Calculated properties

Calculations on CuO₂ (copper oxide) (space group Fd3̄m) (+2% biaxial strain in the (001) plane) with DFT (PBEsol) yield a magnetic moment of 0.00 μB/atom. Calculations on Cs₂Ni₃SnF₁₂ (cesium nickel tin fluoride) (space group R3̄m) with PBE+U yield a magnetic moment of 0.11 μB/atom. With DFT (PBE), we obtain for MnCoF₄ (manganese cobalt fluoride) (space group Cmm2) (-0.8% uniaxial strain along [010]) a magnetic moment of 0.00 μB/atom. Calculations on the Mn-Fe-Pt-Ni compound MnFe₂Pt₃Ni₆ (space group Pmm2) with DFT (r2SCAN) yield a magnetic moment of 1.33 μB/atom. Calculations on Pb₂FeTaO₆ (lead iron tantalum oxide) (space group Pmm2) (-2% biaxial strain in the (010) plane) with DFT (PBE) (remark: not the ground state) yield a magnetic moment of 0.41 μB/atom. Calculations on MnFePtNi (space group Pmmm) (+3% uniaxial strain along [100]) with DFT (PBE) yield a magnetic moment of 1.75 μB/atom. Calculations on CoCO3 (space group R-3c) (-1.5% uniaxial strain along [0001]) with DFT (r2SCAN) yield a magnetic moment of 0.00 μB/atom. Calculations on Nb₃MoO₈ (niobium molybdenum oxide) (space group Cmmm) (-3% biaxial strain in the (100) plane) with WC yield a magnetic moment of 0.16 μB/atom. Calculations on a free-standing 2D crystal of VS₂ (vanadium sulfide) (on the lattice of TaS2) with DFT-LDA yield a magnetic moment of 0.15 μB/atom. Calculations on the Co-Al compound CoAl (space group R3̄m) (+1.5% uniaxial strain along [11-20], other dimensions held) with DFT (PBE) yield a magnetic moment of 0.33 μB/atom. Calculations on CuNi₂O₃ (copper nickel oxide) (space group P3̄m1) with DFT (PBE) yield a magnetic moment of 0.50 μB/atom. Calculations on Li₃CrNi₄O₈ (lithium chromium nickel oxide) (space group C2/m) with PBE+U yield a magnetic moment of 0.56 μB/atom. With rSCAN, we obtain for the Fe-Ir-Pd compound FeIrPd₂ (space group Fm3̄m) a magnetic moment of 0.96 μB/atom. Calculations on Na1 S1 Se1 Ti1 (space group Pmm2) with DFT (r2SCAN) yield a magnetic moment of 0.25 μB/atom. Calculations on SrCu2B2O6 (space group I4/mcm) (+2% biaxial strain in the (100) plane) with DFT (PBE) (remark: not the ground state; doubtful) yield a magnetic moment of 0.18 μB/atom. Calculations on a free-standing 2D crystal of GdLaBr₆ (gadolinium lanthanum bromide) (on the lattice of GdYBr6) with DFT (PBE) yield a magnetic moment of 0.88 μB/atom.